Computed values

K₄RbF₅ (C2/m, #12) by r²SCAN (remark: doubtful) => hole mass (harmonic mean over directions) 2.929 m_e
Tl2AlH5 (P4/mmm) by SCAN => hole mass (harmonic mean over directions) 0.387 m_e
LiCsSO₄ (F-43m, #216) by r²SCAN (remark: doubtful) => hole mass (harmonic mean over directions) 2.889 m_e
VGaO₄ (Cmcm, #63) by N12 => hole mass (harmonic mean over directions) 1.901 m_e
SrCaAgP (F-43m) by mTASK => hole mass (harmonic mean over directions) 0.129 m_e
SnIr₃Ti₃Li₃Si₂ (Imm2, #44) by r2SCAN+D3(BJ)-ATM (remark: doubtful) => hole mass (harmonic mean over directions) 0.821 m_e
CsKCd2OSe2 (Cm) by LDA => hole mass (harmonic mean over directions) 0.562 m_e, energy of mixing from Cs2Cd2OSe2 and K2Cd2OSe2 in the C2/m structure 8.524 meV/atom
SrCaCl4 (Cmmm) by GGA-PBEsol => hole mass (harmonic mean over directions) 2.326 m_e
BaLi₂Na₂P₂ (R-3m, #166) by r²SCAN (remark: doubtful) => hole mass (harmonic mean over directions) 0.550 m_e
Bi₂STeF₂ (P3m1, #156) by optPBE-vdW (remark: doubtful) => hole mass (harmonic mean over directions) 0.727 m_e
Sc₂Mg₃O₆ (R3m, #160) by GGA-PBEsol => hole mass (harmonic mean over directions) 1.316 m_e, shear modulus (Hill average) 56.74 GPa, Young's modulus (Hill average) 149.9 GPa, elastic constant C11 234.7 GPa, elastic constant C12 135.6 GPa
TaLaBa₂S₆ (R-3, #148) by r²SCAN (remark: doubtful) => hole mass (harmonic mean over directions) 1.747 m_e
Ga₄PAs₂Sb (Pmm2, #25) by HSE (remark: doubtful) => hole mass (harmonic mean over directions) 0.292 m_e
TiCu₂Ag₂Te₄ (I-42m, #121) by r2SCAN+SOC => hole mass (harmonic mean over directions) 0.509 m_e
Al₂AuAgO₄ (P-6m2, #187) by LDA => hole mass (harmonic mean over directions) 0.460 m_e
Cs₄TeHI (I4mm, #107) by r²SCAN => hole mass (harmonic mean over directions) 1.543 m_e
MgGeAs₂ (Pna2₁, #33) by r²SCAN => hole mass (harmonic mean over directions) 0.250 m_e
Al₂CuAsS₂ (I-4m2, #119) by GGA-PBEsol => hole mass (harmonic mean over directions) 0.450 m_e, shear modulus (Hill average) 35.94 GPa, Young's modulus (Hill average) 94.29 GPa, elastic constant C11 147.8 GPa, elastic constant C12 39.49 GPa
AgLiCl₂ (I-42d, #122) by r2SCAN+D3(BJ) => hole mass (harmonic mean over directions) 3.478 m_e
PtSnHfSeS₅ (P1, #1) by rVV10 => hole mass (harmonic mean over directions) 0.647 m_e, shear modulus (Hill average) 14.63 GPa, Young's modulus (Hill average) 38.55 GPa, highest zone-centre vibration of the computed cell 322.3 cm⁻¹, Poisson's ratio (Hill average) 0.317
Na4H2O2BrCl (Pm) by GGA-PBEsol (remark: doubtful) => hole mass (harmonic mean over directions) 1.145 m_e
CsInS2 (I4/mcm) by optB88-vdW => hole mass (harmonic mean over directions) 0.736 m_e
Sr₄TeSe₃ (R-3m, #166) by LDA => hole mass (harmonic mean over directions) 0.445 m_e
Sc2InAl2N5 (R-3m) by GGA-PBEsol => hole mass (harmonic mean over directions) 0.609 m_e, shear modulus (Hill average) 148.6 GPa, Young's modulus (Hill average) 364.2 GPa, elastic constant C11 434.1 GPa, elastic constant C12 128.3 GPa
cubic perovskite HgCsF₃, ε_biax = -3.6% in the (111) plane by GGA-PBEsol (remark: doubtful) => hole mass (harmonic mean over directions) 0.837 m_e
BiTlNa₂IBr₅ (P1, #1) by GGA-PBEsol => hole mass (harmonic mean over directions) 0.849 m_e, shear modulus (Hill average) 4.85 GPa, Young's modulus (Hill average) 13.18 GPa, highest zone-centre vibration of the computed cell 157.2 cm⁻¹, energy of mixing from Na2TlBiI6 and Na2TlBiBr6 in the R3 structure 5.000 meV/atom, Poisson's ratio (Hill average) 0.359
AgCuSrGeS₃Se (P1, #1) by HISS (remark: doubtful: this method may have relaxed the cell to another structure than the given one) => hole mass (harmonic mean over directions) 0.684 m_e
Ga₃AgAs₂S₂ (P-4m2, #115) by v2-sregTM => hole mass (harmonic mean over directions) 0.193 m_e
TlK₂RbBr₄ (P2/m, #10) by HSE (remark: doubtful) => hole mass (harmonic mean over directions) 1.752 m_e
VNa₃O₄ (P-43m, #215) by r²SCAN (remark: doubtful) => hole mass (harmonic mean over directions) 6.843 m_e
CdMg₂CaO₄ (Cmmm, #65) by r2SCAN+D3(BJ)-ATM (remark: doubtful) => hole mass (harmonic mean over directions) 0.934 m_e
Ga2Si4O11 (P-1) by LDA (remark: doubtful) => hole mass (harmonic mean over directions) 5.538 m_e